First-principles data

rutile tin dioxide, vacant Sn site paired with a Nb-for-Sn substitution (VSn–NbSn), charge -3, atom: O with 2 Sn at 1.92 to 1.95 Å, 2.2 Å from the defect by r²SCAN → ground-state q_Bader(O) -1.25 e, Bader charge difference Δq of O (defective minus pristine crystal) 0.04 e
gas-phase dissociative ionization e⁻ + InMe2F → InMeF + CH3⁺ + 2 e⁻ by PBE0-D3(BJ)//ωB97X-D3(BJ) (remark: not checked against measurements) → thermodynamic energy threshold E_thr at 0 K 12.55 eV
H-covered 4H-SiC(000-1) surface with steps one bilayer high, reaction Al(CH3)3(g) + H* → Al(CH3)2* + CH4(g) (exchange with a surface group; the two bonds swap partners) at a surface Si atom at a step's edge, 2.62 nm² cell by RPBE//r2SCAN+rVV10 (remark: not checked against measurements) → E_ads of the unreacted molecule (negative = bound) 0.13 eV, energy of the separated products relative to the separated reactants 0.25 eV, reaction energy ΔE, separated reactants → adsorbed products (before desorption) 0.39 eV, energy required to desorb the gaseous product -0.14 eV
gaseous ZrCp(NMe2)3⁺, doublet, cation of: (cyclopentadienyl)tris(dimethylamido)zirconium by ωB97X-D3(BJ) → charge on the Zr atom from Hirshfeld population analysis (HPA) 0.59 e, cyclopentadienyl Hirshfeld charge q(Cp) 0.11 e, lowest Hirshfeld charge on a single dimethylamido ligand -0.06 e, maximum Hirshfeld group charge q(NMe2) of an individual dimethylamido ligand 0.36 e, Hirshfeld spin population on the Zr atom -0.01, Hirshfeld spin population ρs(Cp) 0.05
bare W(110) slab, reaction LaCp3 → C15H14La* + H* (by C-H scission; LaCp3 = tris(cyclopentadienyl)lanthanum), 1.13 nm² cell by r2SCAN+rVV10 (remark: crowded by its periodic images) → C–H separation at the saddle point for the bond that breaks 1.45 Å, lower bound for the imaginary normal-mode frequency of the first-order saddle point 910 cm-1, zero-point energy correction to the transition-state energy relative to the separated reactants -0.28 eV
loss of one H atom from adsorbed CH3CH2C(O)CHCHCCHCH to the Mo(110) surface, leaving CH3CH2C(O)CCHCCHCH* and H* by r2SCAN+rVV10//rev-vdW-DF2 (remark: not checked against measurements) → reaction energy for separately adsorbed reactants and products -0.62 eV
gallium zinc oxide (amorphous, 1 Ga per 1 Zn), hydroxyl's O at interstitial H (charge -1; with two electrons trapped on metals) by HSE06 on r2SCAN geometries (remark: such values missed their lab check; a learned potential made the glass; some sites may ionize in a larger cell; most sites include a lasting rearrangement of the glass; most sites are probably less stable than at charge +1) → mean abs(C_Q) of ¹⁷O over 8 sites 6.23 MHz, unsigned ¹⁷O QCC (C_Q), min. over 8 sites 4.61 MHz, ¹⁷O NMR quadrupolar coupling magnitude abs(C_Q), highest of 8 sites 7.17 MHz, 1σ scatter of absolute ¹⁷O C_Q values over 8 sites 0.99 MHz
the aqueous cleavage of the Ge-N bond of Ge(OH)3-NHGeH3 (a cluster model of germanium oxynitride) by HF, 3 further explicit waters, etchant at 1 mol/L, associative path by ωB97M-V/SMD//B3LYP-D4 (remark: this method missed its lab check) → Gibbs energy of activation at 25 °C taken as the largest increase from the reactants or any preceding minimum 41.6 kJ/mol, log10(k_Eyring/s⁻¹) per bond at 25 °C with 1 mol/L etchant 5.5
OH-terminated amorphous HfO2 (6.7 OH nm⁻²), reaction O-[C5H13O2Si]* + HfCp2Me2 → O-Hf(C5H5)2Me* + [C5H13O2Si]Me* (HfCp2Me2 = bis(cyclopentadienyl)dimethylhafnium) at a full inhibitor layer of trimethoxy(propyl)silane (bound by Si(nPr)(OMe)3 + H* → SiC5H13O2* + CH4O; 2.5 per nm²), less one molecule per cell,, 1.19 nm² cell by r2SCAN+rVV10 (remark: not checked against measurements; one patch of a glass that a learned potential made) → ΔEr for forming the adsorbed products from the non-interacting reactants -0.24 eV
cyclo[CCHCH(O)CH2CH2CH]* → cyclo[CCCH2CH2CH(O)CH]* + H* on Ru(0001) by RPBE//rev-vdW-DF2 (remark: not checked against measurements) → reaction energy for separately adsorbed reactants and products -0.07 eV
amorphous mixed oxide of indium, gallium and zinc in the atomic proportions 3:1:1, O atom (neighbours Ga at 1.88 Å (which has 4 O), Zn at 2.04 Å (3 O), In at 2.12 Å (5 O), Zn at 2.15 Å (5 O); 2.56 Å from the defect) at an O vacancy (charge 0; the missing O was bonded to 2 In and 2 Zn; nearest metals In at 1.8 Å, Zn at 2.0 Å, Zn at 2.1 Å, In at 2.4 Å and Zn at 3.2 Å) by r²SCAN (remark: not checked against measurements; a learned potential made the glass; with the core hole its sign may differ) → initial-state O 1s core-level shift (CLS) from the mean O binding energy in the defect-free film 0.68 eV, O 1s binding energy shift in the initial-state approximation, relative to the same atom without the defect 0.34 eV
hydroxylated MgO(111) with a bridging OH surface density of 13.1 per nm², reaction O-H* + MoO2Cl2 → O-MoO2Cl* + HCl (first ligand exchange), 0.91 nm² cell by RPBE//r2SCAN+rVV10 (remark: not checked against measurements) → E_ads of the unreacted molecule (negative = bound) -0.14 eV, energy of the separated products relative to the separated reactants -0.42 eV, E(separated products, best site found) − E(separated reactants) -0.41 eV, reaction energy ΔE, separated reactants → adsorbed products (before desorption) -0.54 eV, energy required to desorb the gaseous product 0.12 eV
amorphous Al2O3 on an amorphous SiO2 substrate, Al atom (bonded to 4 O at 1.71 to 1.81 Å; 3.6 Å from the defect's centre; 0.3 Å into the amorphous Al2O3 from the interface) at interstitial H (charge -1; 1.5 Å into the amorphous Al2O3 from the interface) in a stack by r2SCAN ΔSCF on HSE06 geometries (remark: atoms' shifts narrowly missed their lab check; one small model of the interface; the frozen core made Al's shifts 12% off in test molecules) → ΔEB(Al 2p) relative to the same atom in the defect-free system -0.76 eV
bare buckled-dimer Si(100)-p(2×2) + Cl (1.7 nm⁻²), recoil ejection of SiCl from the surface, kick along the outward normal to the group SiCl as a whole, which has 3 Si-Si bonds to the surface and whose Si lies 1.93 Å below the highest atom, 1.18 nm² cell at 0 K, one trajectory after a recoil of 9.227 eV by r2SCAN molecular dynamics → max. SiCl restoring force 4.54 eV/Å, increase in SiCl height at maximum force F_max 1.09 Å, emission angle θ with respect to the surface normal as the SiCl comes clear 28 deg, in-plane translational energy of SiCl on leaving the surface 0.16 eV, kinetic part of the SiCl rovibrational energy at escape 0.54 eV, instantaneous kinetic energy of the substrate atoms as the SiCl breaks clear 1.05 eV
reconstruction of the F-bearing fluorinated (-111) facet of m-ZrO2, with 4.5 O removed per nm² and 2 F put in place of each, 1.33 nm² cell by RPBE//r2SCAN+rVV10 (remark: a rebuilt layer, which a real surface needn't reach) → change in vacuum level on surface modification, aligned to the potential in the slab interior -0.56 eV
atomically smooth, adsorbate-free Ru-terminated RuSi(100) with the CsCl structure, primitive surface cell by r²SCAN (remark: not checked against measurements) → interband reflection fraction for electrons 0.01